Calculated properties

At the r2SCAN+rVV10 level, amorphous aluminum titanium oxide (Al₀.₉₅Ti₀.₀₅O₁.₅₂₅) (remark: a learned potential made the glass) shows a density of 3.204 g cm⁻³, a Young's modulus E of 158 GPa, a mean number of nearest neighbours around a cation of 4.64, an average bond length d$_{avg}$ of 1.815 angstrom and a formation energy of -3.23 eV/atom.